Computed values

Calculations on Li on Cu's site in amorphous Cu50Ta50 (mean over sites) with RPBE on r2SCAN geometries (remark: not checked against measurements; a learned potential made the glass; only 2 sites gave a value; sites were chosen for an easy hop of the host's atom) yield a binding energy to a neighboring Cu vacancy (positive = attractive) of 0.03 eV.